With r2SCAN+rVV10, we obtain for monoclinic SnPbH2Cl8 [C2/m] a cell volume per atom of 25.1 Å³ per atom.

Calculations on Ba3EuF10 [P-1] with r²SCAN yield a cell volume per atom of 16.6 Å³ per atom.

With r2SCAN+rVV10, we obtain for orthorhombic GaSrCsS3 [Cmcm] a cell volume per atom of 30.1 Å³ per atom.

Calculations on AcCrTeO6 [P312] with r2SCAN+U yield a cell volume per atom of 14.0 Å³ per atom.

With r2SCAN+rVV10, we obtain for monoclinic Hf2CsBr9 [P2/c] a cell volume per atom of 33.0 Å³ per atom.

Calculations on monoclinic PtNi3Fe2 [C2/m] with r²SCAN yield a cell volume per atom of 11.9 Å³ per atom.

Calculations on monoclinic TiMnSe3 [C2/m] with r²SCAN yield a cell volume per atom of 22.3 Å³ per atom.

Calculations on monoclinic Sn4Pd2Ba3 [C2/m] with r²SCAN yield a cell volume per atom of 32.4 Å³ per atom.

Calculations on rhombohedral InGdTeSe [R3m] with r2SCAN+rVV10 yield a cell volume per atom of 31.1 Å³ per atom.

Calculations on KCuPuSe2S [P21/m] with r2SCAN+rVV10 yield a cell volume per atom of 26.0 Å³ per atom.

With r²SCAN, we obtain for trigonal Pd2LaSrAs2 [P-3m1] a cell volume per atom of 23.1 Å³ per atom.

With r²SCAN, we obtain for rhombohedral CaSr6H12 [R-3] a cell volume per atom of 18.0 Å³ per atom.

Calculations on tetragonal Al2Co3Mn [P4/mmm] with r²SCAN yield a cell volume per atom of 11.5 Å³ per atom.

With r2SCAN+U+rVV10, we obtain for trigonal Mn2Tl3LiCl8 [P-3m1] a cell volume per atom of 27.1 Å³ per atom.

Calculations on orthorhombic ordered Ba1.5Ca0.5Pb [Ibam] with r²SCAN yield a cell volume per atom of 44.0 Å³ per atom.

Calculations on monoclinic MnK2CsCl6 [P21/c] with r2SCAN+U+rVV10 yield a cell volume per atom of 29.6 Å³ per atom.

Calculations on CrTi4S8 [R-3m] with r²SCAN yield a cell volume per atom of 18.6 Å³ per atom.

Calculations on Fr2TlF3 [Cmcm] with r²SCAN yield a cell volume per atom of 26.8 Å³ per atom.

With r²SCAN, we obtain for Mg2Cu3Ge2 [C2/m] a cell volume per atom of 15.5 Å³ per atom.

Calculations on Y3RuIn3Sn2 [P-62m] with r²SCAN yield a cell volume per atom of 24.3 Å³ per atom.

With r²SCAN, we obtain for monoclinic Zn11MgLa [C2/m] a cell volume per atom of 16.3 Å³ per atom.

Calculations on ThReCl [P-3m1] with r2SCAN+rVV10 yield a cell volume per atom of 26.4 Å³ per atom.

Calculations on tetragonal Sn3Zn4MgSr2 [P-4m2] with r²SCAN yield a cell volume per atom of 23.7 Å³ per atom.

Calculations on orthorhombic ZnAg3Sr2 [Fmmm] with r²SCAN yield a cell volume per atom of 26.4 Å³ per atom.

Calculations on cubic PbSc3C [Pm-3m] with r²SCAN yield a cell volume per atom of 18.8 Å³ per atom.

With r2SCAN+U, we obtain for monoclinic Sn5Cr3Li4O16 [Cm] a cell volume per atom of 11.2 Å³ per atom.

Calculations on rhombohedral Ir3Mg2P [R-3m] with r²SCAN yield a cell volume per atom of 15.2 Å³ per atom.

Calculations on hexagonal AgMg3 [P63cm] with r²SCAN yield a cell volume per atom of 20.6 Å³ per atom.

With r²SCAN, we obtain for TaPd4Au3 [C2/m] a cell volume per atom of 16.0 Å³ per atom.

Calculations on orthorhombic Eu3B4H12O3 [Cmc21] with r²SCAN yield a cell volume per atom of 10.8 Å³ per atom.

With r2SCAN+U, we obtain for ZnFe3(P2O7)2 [P21/c] a cell volume per atom of 10.8 Å³ per atom.

Calculations on rhombohedral MnV3Ta2 [R-3m] with r²SCAN yield a cell volume per atom of 14.4 Å³ per atom.